At the r2SCAN+rVV10 level, a C atom (in C13H17HfO; bonded to 3 H and O) of the adsorbed product of the step O-H* + Hf(MeCp)2Me(OMe) → O-Hf(MeCp)2(OMe)* + CH4 on α-cristobalite SiO₂(101) surface with 4.9 single silanol groups per nm² (coverage 0.61 per nm²) (remark: the product may have lower forms) shows a C–H bond length of 1.09 Å, a C–O bond length of 1.42 Å and a perpendicular height above the outermost heavy atom of the adsorbate-free substrate of 2.4 Å.